Simulation summary

| compound | symmetry | system | method | remark | ¹⁷⁷Hf Fermi contact hyperfine interaction [MHz] | ¹⁷⁷Hf anisotropic hyperfine parameter b (A∥ = a + 2b) [MHz] |
|---|---|---|---|---|---|---|
| o-HfO2 | Pca2_1 | complex of an Y dopant on a Hf site and an O vacancy defect, charge 0, spin 1/2, on the O site with 3 Hf at a mean 2.10 Å, about C1 symmetry, nucleus: Hf with 6 O at 2.03 to 2.20 Å, with the most spin | HSE06 | hardly checked against measurements for such a metal; the electron may be partly the host's own; the orbital term is left out, and may be large; the isotropic part lacks core polarization | 142 | 10.8 |